Computed values

SrV3O7 [Pmmn], substitutional Cl on the O site (Cl_O) (2-fold site), 7.14% Cl substitution | LDA+U | total spin moment ms of the cell 7 Bohr magnetons | maximum local spin moment 1.877 Bohr magnetons
Sr6PtBi2(10-10) surface [P-62m], 15.2-Å-thick slab | optPBE-vdW | electronic density of states near the Fermi level (within about 0.2 eV) 0.702 states/eV per atom
Ge2N2O [Cm], Ir substituting for Ge, 1 in 12 | BLYP (remark: doubtful: it includes the strain energy of another functional's geometry) | ΔE_sub 3.47 eV
La2NiCuO6(11-20) surface [R-3], 8.2-Å-thick slab | PBEsol | electron work function 5.71 eV
Sr3Zn2Sn2(010) surface [Immm], 12.0-Å-thick slab | PBEsol | specific surface energy 0.83 J/m^2
TiMoSTe3 [P3m1], substitutional vanadium on the Ti site, substitution level 1/4 | TASK (remark: doubtful: the moment doesn't fit the electron count, so bands are partly filled on this k-mesh) | total spin moment ms of the cell 1.889 Bohr magnetons | maximum local spin moment 1.929 Bohr magnetons
FeAl2 [Fd-3m] | r2SCAN | electronic density of states near the Fermi level (within about 0.4 eV) 0.593 states/eV per atom
TiNi5Cu2 [I4/mmm], (100) surface, 7.2 Å film | LDA | electron work function 4.53 eV